Computed values

Crystal; System; Method; Smallest C–Ru–N valence angle [deg]; Widest C–Ru–N angle [deg]; N–Ru–N angle [deg]
gaseous Ru(CO)3(tBu-dad)⁻; doublet, anion of: tricarbonyl(1,4-di-tert-butyl-1,4-diazabutadiene)ruthenium; ωB97X-D3(BJ); 91; 178; 77